Simulation summary

Calculations on SnPt₂Se₆ [C2/m] with DFT (LDA) yield a hole mass (harmonic mean over directions) of 0.415 m_e. With DFT (r2SCAN), we obtain for CsCu2P [I41/amd] (remark: doubtful) a hole mass (harmonic mean over directions) of 1.065 m_e.